crystal  symmetry  system  functional  result  lab value
CdAlGaS₄  I-4  -  PBEsol  a 5.532 Å; lattice parameter c 10.16 Å; mass per unit volume 3.604 g/cc; mean distance to the closest neighbouring atom 2.308 Å  -
Bi₃Sb  Cm  +2.25% uniaxial strain along [100]  PBE  a 8.605 Å; lattice parameter b 4.528 Å; lattice parameter c 7.807 Å; mass per unit volume 8.614 g/cc; mean distance to the closest neighbouring atom 3.042 Å; minimum first-shell coordination distance d_min of Sb 3.017 Å  -
YFe₃Ga₂  P6/mmm  -  PBE  a 8.899 Å; lattice parameter c 4.070 Å  -
ordered Sn₀.₅Si₁.₅GeC  Cm  +2% uniaxial strain along [001]  PBEsol  a 11.86 Å; lattice parameter b 3.549 Å; lattice parameter c 6.439 Å; mass per unit volume 4.613 g/cc; mean distance to the closest neighbouring atom 2.072 Å; minimum first-shell coordination distance d_min of C 1.880 Å  -
NaPbV₂F₉  C2/c  -  PBE+U  a 7.347 Å; lattice parameter b 12.77 Å; lattice parameter c 7.795 Å; lattice angle β of the conventional cell 92.10 degrees  -
Rb₂NiTe₂  Immm  -1% uniaxial strain along [010]  PBE  a 3.916 Å; lattice parameter b 8.100 Å; lattice parameter c 10.94 Å; mass per unit volume 4.640 g/cc; mean distance to the closest neighbouring atom 3.015 Å; minimum first-shell coordination distance d_min of Rb 3.694 Å  -
RuCo₃NiSi₁₀  Cm  -  r²SCAN  a 12.62 Å; lattice parameter b 3.767 Å; lattice parameter c 9.362 Å; mass per unit volume 5.243 g/cc; mean distance to the closest neighbouring atom 2.304 Å; lattice angle β of the conventional cell 118.5 degrees  -
ordered Hf₀.₂Zr₀.₄Ti₀.₄N  I4/mmm  +2.4% biaxial strain in the (110) plane  PBE  a 3.181 Å; lattice parameter c 22.94 Å; mass per unit volume 7.541 g/cc; mean distance to the closest neighbouring atom 2.213 Å; minimum first-shell coordination distance d_min of Ti 2.212 Å; longest Ti bond length in the first coordination shell 2.289 Å  -
HfMoNi  Imma  -0.5% biaxial strain in the (001) plane  PBEsol  a 4.914 Å; lattice parameter b 5.008 Å; lattice parameter c 7.525 Å; mass per unit volume 11.95 g/cc; mean distance to the closest neighbouring atom 2.622 Å; minimum first-shell coordination distance d_min of Mo 2.457 Å  -
TiTaNbCo₉  P4mm  -  PBE  a 3.615 Å; lattice parameter c 10.82 Å; mass per unit volume 10.01 g/cc; mean distance to the closest neighbouring atom 2.541 Å; minimum first-shell coordination distance d_min of Ta 2.556 Å; longest Ta bond length in the first coordination shell 2.577 Å  -
magnesium sulphide  P3m1  +2% biaxial strain in the (0001) plane  PBE  a 4.115 Å; lattice parameter c 25.83 Å; mass per unit volume 1.977 g/cc; mean distance to the closest neighbouring atom 2.473 Å; minimum first-shell coordination distance d_min of S 2.465 Å; longest S bond length in the first coordination shell 2.495 Å  unstrained MgS (Fm-3m): density = 2.68 g/cm³ (pycnometry)
Na₂ScBiSb  P4/nmm  -  PBEsol  a 4.226 Å; lattice parameter c 16.94 Å; mass per unit volume 4.628 g/cc; mean distance to the closest neighbouring atom 3.038 Å; minimum first-shell coordination distance d_min of Bi 2.999 Å; longest Bi bond length in the first coordination shell 3.488 Å  -
ordered AlAs₀.₂₅Sb₀.₇₅  Cmmm  -  r²SCAN  a 6.958 Å; lattice parameter b 13.92 Å; lattice parameter c 3.454 Å; mass per unit volume 5.443 g/cc; mean distance to the closest neighbouring atom 2.883 Å; minimum first-shell coordination distance d_min of Al 2.746 Å  -
ordered PbZr₀.₅Ti₀.₅O₃  Pmm2  +3% biaxial strain in the (001) plane  PBEsol  a 4.133 Å; lattice parameter b 8.179 Å; lattice parameter c 4.071 Å; mass per unit volume 7.840 g/cc  -
RuPd₂NiSi₄  Pm  +1.2% uniaxial strain along [100]  PBEsol  a 5.665 Å; lattice parameter b 3.100 Å; lattice parameter c 6.161 Å; mass per unit volume 7.442 g/cc; mean distance to the closest neighbouring atom 2.371 Å; minimum first-shell coordination distance d_min of Ni 2.322 Å  -
In2CS  P3m1  -  PBEsol  a 3.790 Å; lattice parameter c 6.622 Å; mass per unit volume 5.518 g/cc; mean distance to the closest neighbouring atom 2.269 Å; minimum first-shell coordination distance d_min of S 2.547 Å; longest S bond length in the first coordination shell 2.747 Å  -